{"compound": "Co3Si", "space_group": "P63/mmc, no. 194", "system": "Mg_Si defect, site fraction 1/6", "method": "PBEsol+DMFT", "maximum long-time d-shell magnetic moment in the paramagnetic phase [μ_B]": 0.439, "largest equal-time local magnetic moment of any d shell [μ_B]": 1.476}
{"compound": "ordered CoGe0.5Si0.5", "space_group": "R3, no. 146", "method": "PBEsol+DMFT", "maximum long-time d-shell magnetic moment in the paramagnetic phase [μ_B]": 0.111, "largest equal-time local magnetic moment of any d shell [μ_B]": 1.306}